Simulation summary

Crystal	Symmetry	Case	Functional	Remark	Marcus hole-capture barrier, q = -1 [eV]
zinc blende Si0.5Ge0.5	F-43m, No. 216	Si vacancy neighboring Sb on the Si site, chemically ordered alloy, total spin moment of 1 μ_B in the 0 charge state and 2 μ_B in the -1 charge state	HISS	the same atoms are lower as another defect; the spin is unsure; other motions may carry the capture; such barriers missed their lab check, and real ones can be far lower	0.40